crystal  space group  system  theory  remark  result
zinc-blende gallium(III) phosphide  F4̄3m  P antisite on the Ga site, charge 0, atom: Ga with 4 P at 2.32 to 2.38 Å, 3.8 Å from the defect  PBEsol ΔSCF on r²SCAN geometries  such values missed their lab check, which had only other elements  ΔEB(Ga 2p) relative to the perfect crystal -0.26 eV
bare TiSi₂ (001) substrate (C54 phase)  -  surface Ti atom (bonded to 8 Si, and to C of the adsorbate; level with the adsorbate-free surface's top heavy atom) beside reacted SiMe3Cl (split into C3H9Si (on Si and Ti) and Cl (on Ti)), θ = 0.64 nm⁻²  PBEsol ΔSCF on r²SCAN+rVV10 geometries  its lab check passed, but had no case like this; the thin slab distorts; the surface is metastable, as it has a lower form; its calibration, in a metal, may not carry over; other products may be lower  Ti 2p3/2 BE (vs. EF, one-point calibration to experiment) 453.90 eV
one Ni atom on substrate-free monolayer 1H-WSe₂ with an isolated O_Se point defect in the top Se sublayer  -  -  RPBE on r²SCAN+rVV10 geometries  not checked against measurements  energy barrier for penetration through the sheet from above, measured from the landing site 2.23 eV; through-layer migration barrier for an atom landing on the lower face, relative to its landing site 2.64 eV
isolated W adatom on Ru(0001) whose top layer contains Al at a fraction of 1/4  -  -  transition-state theory on r²SCAN+rVV10 with PBEsol's prefactor  not checked against measurements; the slab's magnetism may be an artefact; the added element's arrangement is assumed  rate constant k_hop(25 °C) per path, easiest direction 3.1e-15 s⁻¹; rate constant k_hop(100 °C) per path, easiest direction 8.2e-10 s⁻¹; rate constant k_hop(250 °C) per path, easiest direction 0.0013 s⁻¹; rate constant k_hop(400 °C) per path, easiest direction 3.4 s⁻¹
amorphous In-Ga-Zn-O (In:Ga:Zn = 1:2:1)  -  Ga atom (neighbours O at 1.83, 1.86 and 1.86 Å; nearest metal In at 2.98 Å; 1.68 Å from the defect) at an O vacancy (charge +1; the missing O was bonded to 1 In and 2 Ga; nearest metals Ga at 1.7 Å, In at 1.8 Å, Ga at 2.8 Å, Zn at 3.3 Å and Ga at 3.4 Å)  DFT (r2SCAN)  a learned potential made the glass; this form is never the stable one in HSE06  site-projected s spin magnetisation (PAW sphere) 0.061 electrons; p component of the local spin magnetization in the PAW sphere 0.081 electrons; local d spin magnetization in the PAW sphere 0.011 electrons
InGaZnO4  P2/m  interstitial O, with its cations ordered, net spin 1 μB at charge -1 and 0 μB at charge -2  HISS  one charge is never the lowest (negative U); such values missed their lab check  PL FWHM (0 K, hole capture, initial charge -2) 0.41 eV
gaseous [Sc(OtBu)3]2  -  -  PBE0-D3(BJ)  -  closest Sc-O separation between the central atom and its ligands 1.878 Å; upper end of the range of central Sc to ligand O distances 2.069 Å; q_IAO of the central Sc 1.36 e; QTAIM atomic charge q(Sc) at the central atom 2.10 e; r(M···M) between the two central atoms 3.161 Å
dried amorphous SiO2, with strained, exposed Si and 1.4 free OH per nm²  -  surface O atom (bonded to Si, and to Zr of the adsorbate; 0.6 Å below the adsorbate-free surface's top heavy atom) beside reacted Zr(NEtMe)4 (split into C9H24N3Zr (on O and Si) and C3H8N (on Si)), coverage 0.69 per nm²  r²SCAN on r²SCAN+rVV10 geometries  one small patch, and a learned potential made the glass; the surface is metastable, as it has a lower form; other products may be lower  O Bader charge (ground state) -1.47 e; QTAIM charge of O in the presence of the core hole, including the hole's charge -0.85 e
Cl-adsorbed Cu(111) (θ = 18.2 Cl/nm², initially adsorbate-free surface)  -  reaction Cl(g) → Cl(surface), simulation cell with a 0.66 nm² cross-section parallel to the surface  RPBE//r²SCAN+rVV10  r2SCAN+rVV10 missed its lab check; a rebuilt layer, which a real surface needn't reach; r2SCAN+rVV10's magnetism here may be an artefact  average reaction energy from zero to this coverage -2.21 eV
interstitial H in amorphous In-Ga-Zn oxide (In:Ga:Zn = 1:3:6)  -  charge -1, as a hydroxyl whose O is bonded to Zn at 1.95 Å, Zn at 2.02 Å, Zn at 2.30 Å, with the next O 1.82 Å from H  DFT (r2SCAN)  a learned potential made the glass; this method's wavenumbers just missed their lab check  ω(O-H), harmonic stretch 3505 cm-1; O-H bond length 0.974 Å; net atomic charge of H from Bader analysis 0.60 e
a-Al₂O₃ slab with 7.2 surface OH per nm²  -  reaction OH* + triazole → C2H2N3* + H2O (triazole = 1,2,4-triazole), cell footprint 1.11 nm², gas pressure set to 10 Pa  transition-state theory on HSE06-D3(BJ)//r²SCAN+rVV10  r2SCAN+rVV10 missed its lab check on sticking probabilities; a lower path may exist; one patch of a glass that a learned potential made; other bonds change too; the slab has a lower form  log10 of the back-reaction rate constant in s⁻¹ at 250 °C 11.6; log10 of the reaction probability per surface collision at 250 °C -2.1
the gas-phase dissociative electron attachment e⁻ + MoCl5(SMe) → MoCl5⁻ + SMe  -  -  PBE0-D3(BJ)//ωB97X-D3(BJ)  not checked against measurements  thermochemical threshold Eth(0 K) -3.25 eV